Calculated properties

Within r²SCAN, BiAuLaSb (space group P4/nmm, no. 129) is found to have a bulk modulus B0 of 66 GPa.